Computed values

Within r²SCAN+rVV10, a parallel bilayer of WSe2 with its upper layer shifted 1/6 of the cell's long diagonal from AbA AbA stacking (sites lettered from the bottom, anions in capitals, AbA BcB is at 1/3) (remark: not checked against measurements) is found to have a ΔE relative to AbA BcB stacking of 43.26 meV per unit cell, a perpendicular distance between facing atomic planes of neighbouring layers of 3.623 Å and a ΔV (top vacuum − bottom vacuum) of -8.0 mV. TiO₂:Al (rutile, 2 Al_Ti + 1 V_O in 8 f.u.) (film orientation: (110), biaxial strain: +1%, space group: Cm, configuration: lowest in energy found, axes: ideal rutile with a ≤ b, conditions: single domain, 0 K, fixed strain) was studied in r²SCAN+rVV10 with PBEsol's Born charges and ε∞ (remark: this method missed its lab check; undoped rutile TiO2 comes out much too soft), where its mean static dielectric constant ε0 equals 60.1, its static dielectric constant εs normal to the film plane equals 34.8, its εa(0) equals 35.3, its b-axis static k value equals 35.3 and its static permittivity parallel to the c axis equals 110. Tricarbonyl(trimethylenemethane)ruthenium adsorbed on a full inhibitor layer of HCOOH (bound by HCOOH + NH2* → CHO2* + NH3; 4.3 per nm²) on NH₂/NH-terminated amorphous Si₃N₄ (4.3 NH₂/nm², 4.3 NH/nm²) (A = 1.16 nm², P = 10 Pa) was studied in transition-state theory on HSE06-D3(BJ)//r²SCAN+rVV10 (remark: not checked against measurements; one patch of a glass that a learned potential made; the slab has a lower form; with estimated vibrations), where its log10 θeq of the intact molecule at 250 °C, neglecting reactions equals -8.2. Within RPBE, Au (Fm-3m) (remark: not checked against measurements) is found to have a spin-summed Fermi surface area of 34.7 Å⁻², a Fermi velocity averaged over the Fermi surface of 13.5 ×10⁵ m/s and a density of states at the Fermi level of 0.296 states/(eV atom). MoO2Cl2 adsorbed on a full inhibitor layer of isopropanol (bound by iPrOH + OH* → C3H7O* + H2O; 3.6 per nm²), less one molecule per cell, on amorphous Al₂O₃ with 7.2 OH/nm² (supercell area of 1.11 nm²) was studied in r²SCAN+rVV10 (remark: not checked against measurements; one patch of a glass that a learned potential made; the slab has a lower form), where its energy change on adsorption of the intact molecule (negative if bound) equals -1.26 eV. A pair made of a native O interstitial and Si-site Zr (Oᵢ–Zr_{Si}) in low quartz (O₂Si) (charge -1, C1 symmetry, atom: the defect's O, with 1 Si, 1 O and 1 Zr as neighbours) was studied in HSE06 at r²SCAN's lattice, where its Einstein frequency along the stiffest axis (all other atoms fixed) equals 551 cm^-1. Mg,Nb-codoped polar orthorhombic ZrO₂ (Pca2₁) with 3.12% Mg and 6.25% Nb on the cation sites (relaxed lattice parameters and positions (zero stress), one Zr₂₉Nb₂MgO₆₄ SQS, no configurational averaging) was studied in HSE06 (remark: not checked against measurements), where its mean high-frequency relative permittivity equals 4.72. Within r2SCAN, an O vacancy with added S near the interface of amorphous Al2O3 on amorphous InGaZnO4 (0.2 Å into the amorphous InGaZnO4 from interface 1) (remark: one site in one model; one charge is only metastable; the glass itself may hold the carrier; includes a wider rearrangement of the stack; the same calculation in HSE06 missed its lab check) is found to have a +4/+3 trap level above the valence band edge of amorphous InGaZnO₄ of 2.11 eV. the S-doped Σ7 (321)[1̄11] symmetric tilt grain boundary of fcc Cu (substitutional at Cu site, 1.05 solute atoms/nm²) was studied in r²SCAN + Landauer transport (remark: this method missed its lab check on pure metals' clean boundaries; may not be converged), where its increase in resistance-area product over the clean boundary equals 0.124 fΩ m², its areal resistance equals 0.280 fΩ m², its mean electron reflectivity equals 24.3 % and its Landauer conductance per unit area equals 0.8672 ×10¹⁵ S/m². Within r2SCAN, an In atom (bonded to 6 O; 3.79 Å from the defect) at an O vacancy (charge 0; the missing O was bonded to 2 Ga and 1 Zn; nearest metals Zn at 1.4 Å, Ga at 1.6 Å, Ga at 2.6 Å, Ga at 3.2 Å and Zn at 3.5 Å) in a-InGaZnO₄ obtained at a quenching rate of 3 K ps⁻¹ (remark: not checked against measurements; a learned potential made the glass; with the core hole its sign may differ) is found to have a ΔEB(In 1s, initial state) with respect to the pristine-film In average of -0.51 eV and an In 1s binding energy shift in the initial-state approximation, relative to the same atom without the defect of -0.26 eV. Mo_i in amorphous La₂O₃ (averaged over the lowest-energy site in each cell) was studied in HSE06 on r²SCAN geometries (remark: not checked against measurements; a learned potential made the glass; charge or spin leaves the guest in some cells; this method may prefer other sites), where its transition level ε(3+/+) measured from the VBM equals 3.59 eV. the reaction Mo(PhEt)2* → Mo(cyclo[C(CHCH3)CHCHCHCHCH])(PhEt)* + H* on Mo(110) precovered with 9.1 H per nm² (1.75 nm² cell, PhEt: ethylbenzene) was studied in harmonic transition-state theory on rev-vdW-DF2 (remark: this method missed its lab check on clean surfaces' barriers; any barrier to entering the layer is left out; may be too fast, as any rise to the separated fragments isn't counted), where its log10 of the reactive sticking coefficient at 300 °C, neglecting site blocking by the layer equals 0.0. CoCp(CO)2 adsorbed on Si0.5Ge0.5(100)-(2×1), with one H on each dimer atom (adsorbed as the whole molecule, 0.82 per square nanometre) was studied in r²SCAN+rVV10 (remark: one random arrangement of the alloy), where its surface preparation energy (distortion to the adsorption geometry) equals 0.01 eV, its adsorbate distortion energy equals 0.00 eV, its E_int between the deformed adsorbate and surface equals -0.45 eV and its nonlocal dispersion contribution to the adsorption energy equals -0.34 eV. Within PBEsol ΔSCF on r²SCAN geometries, C on O's site next to Si on Hf's site in monoclinic HfO2 (P21/c) (charge -2, on the O site with 4 Hf at 2.14 to 2.25 Å, atom: Si with 3 O at 1.67 to 1.80 Å and 1 C at 1.84 Å, part of the defect) (remark: such values missed their lab check; the frozen core may make Si's shifts 10 to 20% too large) is found to have a Si 2p core-level shift with respect to Si_Hf in the 0 charge state of -1.60 eV. *TiCl₄ + *H → *TiCl₃ + *HCl on the mixed N/Ti-terminated TiN(100) surface was studied in rev-vdW-DF2 (remark: this method missed its lab check; the saddle is only one stage's, and another may be higher; freeing the products takes more than this barrier; DFT didn't follow the whole path; a reactant or product has no intact minimum), where its transition-state energy relative to the separately adsorbed reactants equals 2.03 eV. Within r²SCAN+rVV10, the reaction Mg(THF)* + THF(g) → Mg(THF)2* at a top Mg atom (originally bonded to 5 Cl) on (101̄4) MgCl₂ surface (cell area 1.56 nm²) (remark: not checked against measurements; a state may be metastable) is found to have a reaction energy of the ligand's uptake of -0.42 eV.